Computed values

one Ag atom on free-standing monolayer 1H-MoSe2 with two neighbouring empty Se columns, at its deepest site by r²SCAN+rVV10 => magnitude of z relative to the sheet midplane 2.16 angstrom, net atomic charge of Ag from Bader analysis 0.08 e, Ag magnetic moment (Hirshfeld) 0.02 Bohr magnetons, total spin moment M_tot 1 Bohr magnetons, r_min(Ag–Mo) 2.78 angstrom
zinc blende GaN co-doped with 25% Mg and 25% Hf on the cation sites, zero pressure, one Ga24Mg12Hf12N48 SQS by PBEsol (remark: not checked against measurements) => a-axis lattice constant 4.658 angstrom
(Lu,Nb)-codoped HfO2 in the non-polar Pbcn phase, with Lu on 6.25% and Nb on 6.25% of cation sites, zero pressure, one Hf28Lu2Nb2O64 SQS by r²SCAN+rVV10 => volume per cation site 36.51 Å^3
Cl⁻-mediated splitting of Ge(OH)3-OGe(OH)3 (GeO2 model cluster) at its Ge–O bond under aqueous conditions, 1 M etchant, 3 more waters treated explicitly, associative channel by r²SCAN-D4/SMD//B3LYP-D4 (remark: this method missed its lab check) => ΔG(separated reactants → reactant complex) at 25 °C -12.3 kJ/mol, relative Gibbs energy of TS1 (Ge-Cl formation, 25 °C, separated reactants taken as zero) 18.1 kJ/mol, G_rel of the intermediate (adduct, 25 °C, separated reactants as reference) 6.6 kJ/mol, Gibbs free energy of TS2 (Ge–O bond cleavage) relative to the separated reactants at 25 °C 56.4 kJ/mol, G(product complex) − G(separated reactants) at 25 °C 10.2 kJ/mol
MoCl5* + H* → MoCl4* + HCl* on the Si-terminated (10-11) surface of hexagonal MoSi2 by rev-vdW-DF2 (remark: the surface itself rearranges; the saddle is only one stage's, and another may be higher; DFT didn't follow the whole path) => transition-state Mo–Cl bond length for the bond being broken 3.29 angstrom, d_TS(Cl-H), forming bond 1.31 angstrom, rigid-slab imaginary frequency at the first-order saddle point, given as a positive number 108 cm^-1, net Bader charge on the adsorbate in the activated complex -1.28 e, ΔZPE‡ (forward) -0.02 eV
Al(Me-amd)(C2H5)2 adsorbed on Al-terminated RuAl(100), Me-amd: N,N'-dimethylacetamidinate by detailed balance with unit sticking on r²SCAN+rVV10//rev-vdW-DF2 (remark: the same calculation in rev-vdW-DF2 missed its lab check on binding energies) => log10 of the desorption rate constant in s⁻¹ at 200 °C 0.4, log10 of the desorption rate constant in s⁻¹ at 300 °C 4.2, log10 of the desorption rate constant in s⁻¹ at 400 °C 6.8
reduced-density amorphous InGaZnO4 (ρ = 5.24 g cm⁻³), O atom (bonded to 1 In and 3 Zn at 1.88 to 2.20 Å), sample 3, generated by quenching, no defect introduced by HSE06 on r²SCAN geometries (remark: such values missed their lab check; a learned potential made the glass) => NQCC C_Q for ¹⁷O -2.75 MHz
rutile SnO2 in P4_2/mnm, tetragonal, point defect Ti_Sn by DD-RSH-CAM (remark: less sure for a partly filled d or f shell; the carriers may be the host's own; a charge may not be stable; the host's gap may be too wide; this method missed its lab check) => trap level E_t − E_v (2+/+) 1.01 eV, trap depth E_c − E_t (2+/+) 3.13 eV
cyclo[CCHCH2CH2CHCH]_ads → cyclo[CCHCH2CHCHCH]_ads + H_ads at the cobalt (0001) surface by RPBE//rev-vdW-DF2 => intrinsic activation energy of the surface step, from the adsorbed reactant 0.45 eV
gas-phase reaction AlBr3 + HF → AlFBr2 + HBr by PBE0-D3(BJ) (remark: not checked against measurements; the saddle lies below the separated products; the reactants first form a complex; the barrier from the reactants' complex may be much higher) => single-step enthalpy of the transition state relative to separated reactants at 298 K -38.8 kJ/mol, ΔS^‡ of the elementary step at 298 K and 1 bar, vs. separated reactants -135 J/(mol K)
diamond cubic Si in Fd-3m, cubic, As_Si–N_i pair, charge +1, spin 1/2, about C1 symmetry, nucleus: As with 4 Si at 2.40 to 2.42 Å, part of the defect, 4.57 Å from the atom with the most spin by r²SCAN on HSE06 geometries (remark: this charge is never the stable one) => ⁷⁵As nuclear quadrupole coupling constant -17.3 MHz, integrated spin magnetization in the atom's Voronoi volume 0.008 electrons
wurtzite AlN doped with B (25% of all cation sites), with the dopants filling adjacent c-planes in sequence, σ = 0, Al36B12N48 cell, lowest unconstrained +P → −P path found for 48 f.u. by r²SCAN (remark: not checked against measurements) => transition-state energy for polarization switching, relative to the initial polar state 57.3 meV per formula unit
BH2OC(CH3)(CHC(CH3)(O)) on Ir(211) by rev-vdW-DF2 (remark: this method missed its lab check; a bond is so stretched that an adsorbate may be little more than its pieces; some starts fell apart, so it may be short-lived) => E_ads (negative if bound) -2.70 eV, formation energy with BH3(g), H2O(g), CH4(g) and H2(g) as reference species 0.86 eV
free-standing HfO2 slab (parent phase: monoclinic P21/c, orientation: (100), cation layers: 5), adsorbate-free by r²SCAN+rVV10 (remark: not checked against measurements; the k-mesh can miss a band edge) => E_vac − E_VBM at the surface with the higher E_vac 7.54 eV, E_vac − E_VBM at the surface with the lower E_vac 7.29 eV, electron affinity E_ea of the termination with the higher vacuum energy 3.31 eV, electron affinity E_ea of the termination with the lower vacuum energy 3.05 eV, calculated band gap (counting any surface states) 4.24 eV
trigonal SiO2 in P3_121, trigonal, α-quartz structure, (10-11)[-12-10] shear, all other stress components relaxed by RPBE (remark: the same calculation in r2SCAN missed its lab check; the functionals may not fail in the same way; the indices depend on the axes' setting, which may be turned 180° about c from the usual one; the crystal gives way abruptly) => ideal shear strength (first maximum of the true stress) 3.83 GPa
gas-phase reaction CH3C(CH2)CH3 → CH3C(CH2)CH2 + H by a collision-limit estimate on PBE0-D3(BJ) with Lindemann falloff (remark: not checked against measurements) => lg(k_upper / s⁻¹) at 300 °C, 100 Pa of N2 -14.7
gas-phase dissociative electron attachment e⁻ + AlH2(OSiMe3) → AlH2⁻ + OSiMe3 by B2GP-PLYP-D3(BJ)//ωB97X-D3(BJ) (remark: not checked against measurements) => thermodynamic energy threshold E_thr at 0 K 4.93 eV
wurtzite GaN with Zn on 16.7% of the cation sites and Hf on 16.7% of the cation sites, (0001) film at -2% biaxial strain, one quasi-random Ga32Zn8Hf8N48 cell by LDA (remark: not checked against measurements) => low-frequency dielectric constant for E ⊥ c, clamped cell 10.71, clamped static relative permittivity along the c axis 12.48
Ni3Al in Pm-3m, neutral Ni vacancy, removed Ni referred to the pure element by r²SCAN+rVV10 on rescaled r²SCAN geometries (remark: not checked against measurements; run without spin, though r2SCAN would give the crystal moments) => ΔE_f 1.77 eV
bilayer of WSSe (S-W-Se from the bottom) in AbA CbC stacking, atomic planes listed from the bottom, A/B/C for anions and a/b/c for cations by r²SCAN+rVV10 => interlayer distance between facing atomic planes 3.291 angstrom, frequency of the shearing vibration between rigid layers 11.0 cm^-1, wavenumber of the rigid-layer breathing mode 24.8 cm^-1
atomic B adsorbed on Pt(111) by r²SCAN+rVV10//rev-vdW-DF2 (remark: the same calculation in rev-vdW-DF2 missed its lab check) => formation energy referenced to gas-phase BH3 and H2 -1.80 eV
gaseous ZrCpCl2⁺, singlet, cation of: dichloro(cyclopentadienyl)zirconium by ωB97X-D3(BJ) => Hirshfeld atomic charge of Zr 0.85 e, Hirshfeld charge on the Cp ligand 0.35 e, Hirshfeld partial charge on each chlorine atom -0.10 e
O vacancy near the interface of amorphous Al2O3 on cubic bixbyite In2O3(001), 2.5 Å into the bixbyite In2O3 from interface 2, total charge 0, reaction: the O vacancy + H2 → 2 H on its cations by HISS + transition-state theory with a kT/h prefactor (remark: one path at one site in one model; not checked against measurements) => lg(k_f/s⁻¹), ZPE-corrected, at 125 °C 10.4, lg(k_f/s⁻¹), ZPE-corrected, at 400 °C 11.7, log10 of the ZPE-corrected reverse rate constant in s⁻¹ at 125 °C -6.8, log10 of the ZPE-corrected reverse rate constant in s⁻¹ at 400 °C 1.5
clean TiN (100) facet, reaction Ru(C6H6)(chd) → Ru(chd)* + C6H6* (and then C6H6 leaves to the gas; Ru(C6H6)(chd) = (benzene)(1,3-cyclohexadiene)ruthenium), in-plane cell area 1.16 nm² by optB88-vdW//r²SCAN+rVV10 (remark: r2SCAN+rVV10 missed its lab check on barriers; a higher saddle may lie on the way; the adsorbed molecule has a nearly broken bond) => activation energy from the adsorbed state 0.17 eV
subsurface interstitial N under the Mo(110) surface, the most weakly bound atom of an adsorbed layer of 10.7 N atoms/nm² (6 per cell), with the others left on the surface, most stable site up to 2.15 Å deep by rev-vdW-DF2 => frequency ν of the softest of the three localized N modes with the host held fixed 462 cm^-1, middle of the three vibrational frequencies of N (host atoms fixed) 478 cm^-1, N local vibrational mode (LVM) frequency, highest of three, host frozen 695 cm^-1
NH2/H-terminated AlN(10-10), with one NH2 per surface Al and one H per surface N, reaction N-AlCl2* + NH3 → N-AlCl(NH2)* + HCl (co-reactant's ligand exchange; following N-H* + AlCl3 → N-AlCl2* + HCl; the grafted Al is bonded to one N and two NH2 of the surface), in-plane supercell area 0.93 nm² by HSE06-D3(BJ)//r²SCAN+rVV10 (remark: r2SCAN+rVV10 missed its lab check on barriers; a higher saddle may lie on the way) => activation barrier relative to the adsorbed state 0.91 eV, saddle-point energy relative to the separated reactants 0.39 eV, activation energy of the reverse reaction starting from an intermediate 0.78 eV, overall reaction barrier, maximum energy rise from any state to a subsequent state, including product desorption 1.64 eV
Zn(dmap) adsorbed on Ni(111), dmap: 1-dimethylamino-2-propoxide by rev-vdW-DF2 (remark: this method missed its lab check) => formation energy E_f with respect to solid zinc and gaseous CH4, H2O, NH3 and H2 2.78 eV
a 4-atom Sn cluster on bare MgO(100), lowest form found, unreacted with the surface by rev-vdW-DF2 (remark: the same calculation in r2SCAN+rVV10 missed its lab check; the program warned about an electronic state; the flat form isn't level) => per-atom atomization energy of the supported cluster, to free atoms and the bare surface 2.68 eV
TS1 (Si(OH)3-OSiH3 + HF, Si–O cleavage, SiO2 cluster model, aq.), no further explicit waters, etchant at 1 mol/L, associative path; at this point: Si-F forms and H transfer by B3LYP-D4/C-PCM => Si–O distance to the leaving group 1.624 angstrom, imaginary frequency magnitude 320 cm^-1, length of the partially formed Si-F bond 2.247 angstrom, angle θ between the incipient bond and the bond to the leaving group (LG) 167 °
α-Al2O3 in R-3c, rhombohedral, point defect N_O, defect charge -1, concentration 1e20 cm⁻³, carrier-phonon scattering not included by PBEsol (partly with r²SCAN force constants) + T-matrix and Boltzmann transport (remark: the same calculation in r2SCAN missed its lab check on dopants that give free carriers; the defect's scattering is probably a little low) => average defect scattering rate of 2 THz phonons from the force-constant difference alone 0.025 ns⁻¹, average defect scattering rate of 3 THz phonons from the force-constant difference alone 0.14 ns⁻¹, average defect scattering rate of 4 THz phonons from the force-constant difference alone 0.60 ns⁻¹, average defect scattering rate of 6 THz phonons from the force-constant difference alone 7.3 ns⁻¹, average defect scattering rate of 8 THz phonons from the force-constant difference alone 29 ns⁻¹, average defect scattering rate of 12 THz phonons from the force-constant difference alone 72 ns⁻¹
dissociation step *RuH2(PF3)3 → *RuH2(PF3)2 + *PF3 on the (0001) facet of Ru by harmonic transition-state theory on RPBE//rev-vdW-DF2 (remark: a ligand is bound by another atom than usual; an earlier saddle may be higher) => 300 °C reverse rate constant per site at unit coverages, log10(k/s⁻¹) 10.0
gaseous InMe2(NHtBu), name: (tert-butylamido)dimethylindium by ωB97X-D3(BJ) => distance from central In to ligand C 2.145 angstrom, distance between In and N 2.022 angstrom, bond angle ∠(C–In–C) 128 °, smallest ∠(C–In–N) 110 °, ∠(C–In–N)_max 122 °